Simulation summary

With LAK, we obtain for the (100) facet of GaAl2PAs2 [Imm2] (8.0 Å film) (remark: doubtful: it includes the strain energy of another functional's geometry) a surface formation energy of 0.9 J/m^2. With revPBE, we obtain for the (100) facet of lithium iron arsenide [P4/nmm] (5.7 Å film) (remark: doubtful: it includes the strain energy of another functional's geometry) a surface formation energy of 1.0 J/m^2. With HSE06@PBE, we obtain for the (110) surface of SnSiGe2 [I-42d] (4.1 Å film, hydrogen-capped) a CBM depth below vacuum of 2.8 eV. With LDA, we obtain for a two-dimensional (2D) nanosheet of ZnTiAs2S8 [C2] (2 layers) a calculated Eg (direct) of 0.323 eV. With WC, we obtain for a sheet of 2H-TaS2 [P63/mmc] (1 layer) an electronic density of states near the Fermi level (within about 0.2 eV) of 0.746 states/eV per atom. Calculations on the (001) surface of SbTe2I [Pmma] (5.7 Å film) with PBEsol yield an electronic density of states near the Fermi level (within about 0.2 eV) of 0.353 states/eV per atom. Calculations on Al8P6SbAs [R3m] with GFN1-xTB (tight binding) yield a largest normal-mode wavenumber at the simulation cell's Brillouin-zone center of 467.7 cm^-1. With LDA, we obtain for Ga2TeSe [P3m1] a mean atomic volume of 26 Å³/atom. Calculations on C substituting for N (site 1 of 6) in InGa5N6 [P3m1] (1 in 18) with PBE yield a substitution energy of 3.1 eV. With MACE-MPA-0 (machine-learned potential), we obtain for the (100) facet of lanthanum silver oxysulfide [P4/nmm] (8.1 Å film) a surface formation energy of 0.8 J/m^2. Calculations on Nb-site Zr (ZrNb) in L12 NbCo3 (1 in 8) with PBEsol yield a substitution energy of 0.1 eV. With LDA, we obtain for AlInB4N3P3 [Cm] (remark: doubtful: it includes the strain energy of another functional's geometry) a mixing enthalpy with respect to Cm Al2B4N3P3 and Cm In2B4N3P3 of 58.90 meV atom⁻¹.